First-principles data

Q: What does r²SCAN give for V (Im-3m)?
A: The formation energy is 0.00 eV per atom.

Q: What does r2SCAN+rVV10 give for Sc4As3Te (Cmmm)?
A: The density is 5.15 g/cm³, the energy above competing phases is 36 meV/atom, the cohesive energy is 5.13 eV/atom and the states at Fermi level is 0.26 per eV per atom.

Task: estimate the Meep, on r2SCAN result for NbTe2 (P6_3mc) (gap: HSE06, wavelength: 365, period: 100, width: 30, height: 150).
Answer: wire-grid extinction ratio at 365 nm 37.9 dB and wire-grid transmittance at 365 nm 60 %

Task: estimate the r²SCAN result for the (10-10) surface of Sc6Sn2O (P-3m1).
Answer: work function 3.80 eV